- ordered Cd0.5Zn0.5Te (I-42d, #122): derived from HSE06 and from r²SCAN's bands with HSE06's correction to the gap (with spin-orbit coupling) computed SOC-corrected band gap 1.63 eV